Computed values

Formula, Space group, System, Method, Remark, "E_m (O vacancy, 3D) [eV]"
strontium titanium oxide Sr4TiO6, R-3c, "ion: O, by: vacancy, directions: 3", "r2SCAN (on a learned potential's structures, which DFT didn't relax again where its forces were small, with any size correction from that potential's own relaxations)", here with no correction for the supercell's size, 0.76
Co3AsO8, C2/m, -, "r2SCAN+U (on a learned potential's structures, which DFT didn't relax again where its forces were small, with any size correction from that potential's own relaxations)", here with no correction for the supercell's size, 2.30
thallium niobate (TlNbO3), R3m, "ion: O, by: vacancy, directions: 3", "r2SCAN (on a learned potential's structures, which DFT didn't relax again where its forces were small, with any size correction from that potential's own relaxations)", -, 0.40
neodymium nickel oxide Nd2NiO4, Immm, "ion: O, by: vacancy, directions: 3", "r2SCAN+U (on a learned potential's structures, which DFT didn't relax again where its forces were small, with any size correction from that potential's own relaxations)", here with no correction for the supercell's size, 1.44
yttrium protactinium oxide YPaO4, I4_1/amd, "ion: O, by: vacancy, directions: 3", "r2SCAN (on a learned potential's structures, which DFT didn't relax again where its forces were small, with any size correction from that potential's own relaxations)", here with no correction for the supercell's size, 0.45
bismuth protactinium oxide BiPaO4, I4_1/amd, "ion: O, by: vacancy, directions: 3", "r2SCAN (on a learned potential's structures, which DFT didn't relax again where its forces were small, with any size correction from that potential's own relaxations)", -, 0.63
barium bismuth cobalt oxide Ba2BiCoO6, I4/mmm, "ion: O, by: vacancy, directions: 3", "r2SCAN+U (on a learned potential's structures, which DFT didn't relax again where its forces were small, with any size correction from that potential's own relaxations)", -, 0.89
zinc nickel oxide ZnNi4O5, C2/m, -, "r2SCAN+U (on a learned potential's structures, which DFT didn't relax again where its forces were small, with any size correction from that potential's own relaxations)", here with no correction for the supercell's size, 2.61
orthorhombic lanthanum indate, -, "ion: O, by: vacancy, directions: 3", "r2SCAN (on a learned potential's structures, which DFT didn't relax again where its forces were small, with any size correction from that potential's own relaxations)", here with no correction for the supercell's size, 0.55